Computed values

| Formula | Space group | System | Functional | Result |
|---|---|---|---|---|
| monoclinic hafnium tantalum nickel silicide (HfTaNiSi2) | C2/m | (010)-oriented surface, 5.7 Å film | r2SCAN+rVV10 | density of states within about 0.2 eV of the Fermi energy 0.762 states/eV per atom |
| cubic Ta-Mn compound TaMn | Pm-3m | (110)-oriented surface, 8.6 Å film | DFT-HSE06 | density of states within about 0.2 eV of the Fermi energy 0.336 states/eV per atom; near-E_F spin polarization -26.47 %; largest single-site spin moment (m_max) 3.499 μB |